First-principles data

The (V_O–V_O) defect complex in m-zirconium dioxide (charge -1, spin 1/2, on the O site with 4 Zr at a mean 2.21 Å and the O site with 4 Zr at a mean 2.21 Å, about Ci symmetry, nucleus: Zr with 6 O at 2.05 to 2.26 Å, 3.46 Å from the atom with the most spin, mean of 2 alike) was studied in hybrid DFT (HSE06) (remark: hardly checked against measurements for such a metal; much of the isotropic part may be the PAW potential's error; the isotropic part is numerically unsure by about 3 MHz; the orbital term is left out, and may be large; the isotropic part lacks core polarization), where its ⁹¹Zr isotropic hyperfine coupling constant equals -1.21 MHz. Al on Hf's site in HfZrO4 (Pc) (polar orthorhombic phase, Hf and Zr in alternate (001) planes, charge 0, spin 1/2, about C1 symmetry, nucleus: Zr with 7 O at 2.01 to 2.40 Å, 2.4 Å from the atom with the most spin) was studied in DD-PBE0 on HSE06 geometries (remark: a lower, rearranged state exists; the isotropic part is numerically unsure by about 3 MHz; the isotropic part lacks core polarization), where its ⁹¹Zr isotropic hyperfine coupling constant equals 5.29 MHz.